* CsZnAs in P-6m2: r²SCAN lattice parameter a 4.245 Å, unit-cell parameter c 5.896 Å
* Fe2CoNi in Pmmm: PBEsol lattice parameter a 2.475 Å, b-axis length 3.487 Å, unit-cell parameter c 4.986 Å, ρ_calc 8.849 g/cc, mean NN distance 2.472 Å, shortest interatomic distance d_min 2.472 Å